Computed values

Calculations on a free-standing (011) film of 8 cation layers cut from polar orthorhombic (Pca21) ZrO2 (polar axis c, with 3 NH3 taken up on each face per 38 Å² cell) with r2SCAN+rVV10 (remark: not checked against measurements; it may have no barrier to the lower form; only metastable) yield a mean cation–anion bond length in cation layer 1 (numbered from the positively polarized face) of 2.125 Å, a mean cation–anion bond length in cation layer 2 (numbered from the positively polarized face) of 2.159 Å, a mean cation–anion bond length in cation layer 3 (numbered from the positively polarized face) of 2.127 Å, a mean cation–anion bond length in cation layer 4 (numbered from the positively polarized face) of 2.133 Å, a mean cation–anion bond length in cation layer 5 (numbered from the positively polarized face) of 2.131 Å and a mean cation–anion bond length in cation layer 6 (numbered from the positively polarized face) of 2.137 Å.

Calculations on a free-standing (110) film of 2 cation layers cut from non-polar orthorhombic (Pbcn) HfO2 (indexed on a 4.9 × 5.7 × 5.2 Å cell, bare) with r2SCAN+rVV10 (remark: not checked against measurements) yield a layer-averaged bond length for cation layer 1 (layer 1 outermost, both faces averaged) of 2.048 Å.